Calculated properties

We ran PBEsol ΔSCF on r2SCAN+rVV10 geometries on a surface O atom (bonded to H and 2 Al, and to Al of the adsorbate; donating 2 H bonds to O; 0.2 Å above the adsorbate-free surface's top heavy atom) beside intact adsorbed Al2Me6 on (0001)-oriented α-Al$_{2}$O$_{3}$ with its surface hydroxylated to 15.3 bridging OH per nm² (surface coverage 0.73 nm⁻²) (remark: its lab check passed, but had no case like this; partly dissociated, with a bond stretched by over 18%) and found that its O 1s binding energy (referenced to the vacuum level of the adsorbate-free surface, calibrated to one measured line) is 536.43 eV and its O 1s CLS relative to the substrate component is 2.09 eV. When an O atom (bonded to H and C, and to Hf of the surface; donating an H bond to O) of intact adsorbed MeOH on HfO$_{2}$(001) (monoclinic, hydroxylated, bridging OH at 7.6 nm⁻²) (surface coverage 0.95 nm⁻²) is calculated with r2SCAN ΔSCF on r2SCAN+rVV10 geometries (remark: its lab check passed, but had no case like this), the O 1s binding energy (referenced to the vacuum level of the adsorbate-free surface, calibrated to one measured line) is 538.76 eV, the O 1s CLS relative to the substrate component is 3.46 eV, the O 1s initial-state shift vs. the substrate line is 1.93 eV and the final-state component of the O 1s CLS (referenced to the substrate line) is 1.53 eV. We ran PBEsol ΔSCF on r2SCAN+rVV10 geometries on a surface O atom (bonded to 2 La, and to Ti of the adsorbate; 0.1 Å below the adsorbate-free surface's top heavy atom) beside the adsorbed product of the step O-H* + Ti(NMe2)4 → O-Ti(NMe2)3* + HNMe2 on hydroxylated hexagonal La2O3(0001), with 10.0 OH per nm² (coverage 0.83 per nm²) (remark: its lab check passed, but had no case like this; one of several forms of this termination; the surface is metastable, as it has a lower form; the product may have lower forms; a little less sure, as it converged slowly) and found that its O 1s binding energy (referenced to the vacuum level of the adsorbate-free surface, calibrated to one measured line) is 533.02 eV. When a surface O atom (bonded to H, and to Si of the adsorbate; donating an H bond to O; 0.3 Å above the adsorbate-free surface's top heavy atom) beside reacted SiHCl3 (split into Cl3HOSi (with OH from the slab, with no bond to the surface) and H (on Si)) on dimerized (100) face of Si$_{0.5}$Ge$_{0.5}$, each dimer carrying OH on its silicon atom and H on its germanium atom, with the OH groups zigzagging from side to side along the row (surface coverage 0.82 nm⁻²) is calculated with r2SCAN ΔSCF on r2SCAN+rVV10 geometries (remark: its lab check passed, but had no case like this; one random arrangement of the alloy; other products may be lower), the O 1s binding energy (referenced to the vacuum level of the adsorbate-free surface, calibrated to one measured line) is 536.93 eV. We ran HSE06 ΔSCF on r2SCAN+rVV10 geometries on an O atom (in CHO2; bonded to C; accepting an H bond from N) of the adsorbed product of the step NH2* + HCOOH → O2CH* + NH3 on Si$_{3}$N$_{4}$(10$\bar{1}$0) (β phase, NH$_{2}$: 4.5 nm⁻², NH: 4.5 nm⁻²) (surface coverage 0.76 nm⁻²) (remark: its lab check passed, but had no case like this; the product may have lower forms; less sure, as electrons probably drifted into a level that the hole pulls down) and found that its O 1s binding energy (referenced to the vacuum level of the adsorbate-free surface, calibrated to one measured line) is 536.63 eV. We ran HSE06 ΔSCF on r2SCAN+rVV10 geometries on a surface O atom (bonded to H and Si, and to Mg of the adsorbate; level with the adsorbate-free surface's top heavy atom) beside the adsorbed product of the step O-Mg(EtCp)* + O3 → O-Mg(EtCpO3)* (earlier: Mg(EtCp)2 binds at O-H and loses EtCp as EtCpH) on α-cristobalite SiO2(101) with 4.9 single silanols per nm² (coverage 0.61 per nm²) (remark: its lab check passed, but had no case like this; the product may have lower forms) and found that its O 1s binding energy (referenced to the vacuum level of the adsorbate-free surface, calibrated to one measured line) is 539.77 eV and its O 1s CLS relative to the substrate component is 1.82 eV. We ran RPBE ΔSCF on r2SCAN+rVV10 geometries on a surface O atom (bonded to 3 W, and to Mo of the adsorbate; 0.1 Å above the adsorbate-free surface's top heavy atom) beside reacted Mo(CO)6 (split into C5MoO5 (on O) and CO (on W)) on W(110) surface with a 1/2 ML (2×1) oxygen overlayer in threefold sites (surface coverage 0.88 nm⁻²) (remark: its lab check passed, but had no case like this; other products may be lower) and found that its E$_{B}$(O 1s) (E$_{F}$ = 0, calibrated to one experimental line) is 531.09 eV. We ran PBEsol ΔSCF on r2SCAN+rVV10 geometries on a surface O atom (bonded to Zn, and to Ga of the adsorbate; accepting an H bond from O; 0.6 Å above the adsorbate-free surface's top heavy atom) beside the adsorbed product of the step O-Ga(NMe2)2* + H2O → O-Ga(NMe2)(OH)* + HNMe2 (earlier: Ga(NMe2)3 monomer binds at O-H and loses NMe2 as HNMe2) on hydroxylated w-ZnO(0001) with a bridging OH coverage of 5.6 nm⁻² (surface coverage 0.92 nm⁻²) (remark: its lab check passed, but had no case like this; the slab has an unscreened polarization field; the slab's own field lowers the top's lines by roughly 0.2 eV against the substrate's; the product may have lower forms) and found that its O 1s binding energy (referenced to the vacuum level of the adsorbate-free surface, calibrated to one measured line) is 532.37 eV and its O 1s CLS relative to the substrate component is -1.16 eV. When a surface O atom (bonded to 2 Zr, and to Si of the adsorbate; 0.1 Å above the adsorbate-free surface's top heavy atom) beside reacted SiMe2Cl2 (split into C2H6ClSi (on O and Zr) and Cl (on Zr)) on clean ($\bar{1}$11)-oriented monoclinic ZrO$_{2}$ surface (surface coverage 0.75 nm⁻²) is calculated with HSE06 ΔSCF on r2SCAN+rVV10 geometries (remark: its lab check passed, but had no case like this; other products may be lower), the O 1s binding energy (referenced to the vacuum level of the adsorbate-free surface, calibrated to one measured line) is 536.24 eV and the O 1s CLS relative to the substrate component is 1.06 eV. When an O atom (bonded to C, and to Ga of the surface; O-C 1.25 Å, O-surface Ga 1.98 Å) of intact adsorbed Mo(CO)6 on bare β-Ga2O3(010) (coverage 0.73 per nm²) is calculated with r2SCAN ΔSCF on r2SCAN+rVV10 geometries (remark: its lab check passed, but had no case like this; the surface is metastable, as it has a lower form), the O 1s binding energy (referenced to the vacuum level of the adsorbate-free surface, calibrated to one measured line) is 538.15 eV, the O 1s CLS relative to the substrate component is 1.81 eV, the O 1s initial-state shift vs. the substrate line is 1.47 eV and the final-state component of the O 1s CLS (referenced to the substrate line) is 0.34 eV. When an O atom (bonded to S, and to Si and Ti of the surface) of intact adsorbed SO2 on pristine (001) facet of C54-type TiSi$_{2}$ (surface coverage 0.64 nm⁻²) is calculated with RPBE ΔSCF on r2SCAN+rVV10 geometries (remark: its lab check passed, but had no case like this; the thin slab distorts; the surface is metastable, as it has a lower form; at best metastable, as a reacted form is lower), the E$_{B}$(O 1s) (E$_{F}$ = 0, calibrated to one experimental line) is 531.92 eV. When an O atom (bonded to C and Al, and to Si of the surface) of intact adsorbed AlMe2(OiPr) on bare NiSi (010) substrate (Pnma axes, b < a, c) (surface coverage 0.44 nm⁻²) is calculated with r2SCAN ΔSCF on r2SCAN+rVV10 geometries (remark: its lab check passed, but had no case like this; the thin slab distorts; the surface is metastable, as it has a lower form; at best metastable, as a reacted form is lower), the E$_{B}$(O 1s) (E$_{F}$ = 0, calibrated to one experimental line) is 532.59 eV.